NbCoRh (Cmcm) / r²SCAN / computed band-gap energy 0.00 eV
C7H6N2O3 (P21/c) / HSE / computed band-gap energy 2.91 eV
Rb3TbEr2S6 (C2/m) / HSE (remark: 4f levels left out) / computed band-gap energy 3.21 eV
BaCaN4 (C2) / HSE / computed band-gap energy 0.21 eV